DFT results

Sc0.125Bi0.875VO4 (I41/amd), random alloy
functional: r2SCAN
formation enthalpy: -2.23 eV atom⁻¹

PuNi3-type GdCo3
functional: r2SCAN
formation enthalpy: -0.08 eV atom⁻¹

Ge0.622Mg0.378Te (#160), configurationally random alloy
functional: r2SCAN+rVV10
formation enthalpy: -0.38 eV atom⁻¹

cubic Sr2CoTaO6 (#225)
functional: r2SCAN
formation enthalpy: -2.83 eV atom⁻¹

monoclinic CaCrF5 (#15)
functional: r2SCAN+U
formation enthalpy: -3.56 eV atom⁻¹

Cu2Cd0.25Mg0.75SiSe4 (Pmn21), random alloy
functional: r2SCAN
formation enthalpy: -0.60 eV atom⁻¹

trigonal La2Rh (#164)
functional: r2SCAN+rVV10
formation enthalpy: -0.52 eV atom⁻¹

monoclinic BiScO3 (#15)
functional: r2SCAN
formation enthalpy: -2.54 eV atom⁻¹

rock-salt TiC
functional: r2SCAN
formation enthalpy: -0.98 eV atom⁻¹
lab value: formation enthalpy = -184.1 kJ/mol (298.15 K, oxygen bomb calorimetry)

Ni0.5Mn0.5O (#225), configurationally random alloy
functional: r2SCAN+U
formation enthalpy: -1.59 eV atom⁻¹

AgInTe2 (I-42d)
functional: r2SCAN+rVV10
formation enthalpy: -0.33 eV atom⁻¹
lab value: formation enthalpy = -123 kJ/mol

C20H14N2O2 (P-1)
functional: r2SCAN+rVV10
formation enthalpy: -0.08 eV atom⁻¹

monoclinic CaGe2O5
functional: r2SCAN
formation enthalpy: -2.28 eV atom⁻¹

CaV0.375Ti0.625O3 (#62), configurationally random alloy
functional: r2SCAN+U
formation enthalpy: -3.26 eV atom⁻¹

InLaO3 (Ia-3), random alloy
functional: r2SCAN
remark: The cell didn't keep the structure that is given, since its atoms moved up to 0.9 Å from their sites, so its values are those of a distorted form
formation enthalpy: -2.68 eV atom⁻¹

Cu2CdGeTe1.5Se2.5 (#121), configurationally random alloy
functional: r2SCAN+rVV10
formation enthalpy: -0.31 eV atom⁻¹

Ni0.75Fe0.25MoO4 (P2/c), random alloy
functional: r2SCAN+U
formation enthalpy: -1.77 eV atom⁻¹

MgZnO (63.1% Mg) (#225), configurationally random alloy
functional: r2SCAN
formation enthalpy: -2.44 eV atom⁻¹

BiFe0.625Al0.375O3 (#161), configurationally random alloy
functional: r2SCAN+U
formation enthalpy: -1.83 eV atom⁻¹

monoclinic BiCrS3 (#11)
functional: r2SCAN+rVV10
formation enthalpy: -0.66 eV atom⁻¹

SrV0.25Ru0.75O3 (#221), configurationally random alloy
functional: r2SCAN+U
formation enthalpy: -2.34 eV atom⁻¹

InAs0.244Sb0.756 (F-43m), random alloy
functional: r2SCAN+rVV10
formation enthalpy: -0.23 eV atom⁻¹

GaTe0.5S0.5 (P63/mmc), random alloy
functional: r2SCAN+rVV10
formation enthalpy: -0.56 eV atom⁻¹

Y3Ni4B4C3 (I4/mmm)
functional: r2SCAN
formation enthalpy: -0.59 eV atom⁻¹